Calculated properties

| compound | symmetry | case | method | HSE06 ΔE$_{ads}$(Cl) [eV] |
|---|---|---|---|---|
| GaTiTe | P4/nmm | (001) surface | the study of adsorption in HSE06 (starting from r2SCAN's structures) | 0.09 |